[harmonic transition-state theory on rev-vdW-DF2] surface reaction Si(CH3)3(OH)_ads → Si(CH3)3_ads + OH_ads over Mo(110) (remark: this method missed its lab check on barriers): log10 of the forward rate constant in s⁻¹ at 200 °C = 5.9, log10 of the forward rate constant in s⁻¹ at 300 °C = 6.7, log10 of the forward rate constant in s⁻¹ at 400 °C = 7.3, common logarithm of the rate constant of the back reaction in s⁻¹ per site, at 300 °C and unit coverages = 1.5, log10 of the reactive sticking probability at 300 °C = -1.5
[harmonic transition-state theory on RPBE//rev-vdW-DF2] reaction Ru(chd)(CO)3* + O* → Ru(cyclo[CH2CHCHCHCHCH])(CO)3* + OH* on Ru(10-15), chd: 1,3-cyclohexadiene (remark: the barrier may be far too high, as the path may not begin at the reactant's lowest pose): log10 of the forward rate constant in site⁻¹ s⁻¹ at 200 °C and unit coverages = -0.3, log10 of the forward rate constant in site⁻¹ s⁻¹ at 300 °C and unit coverages = 2.1, log10 of the forward rate constant in site⁻¹ s⁻¹ at 400 °C and unit coverages = 3.8, common logarithm of the rate constant of the back reaction in s⁻¹ per site, at 300 °C and unit coverages = -4.3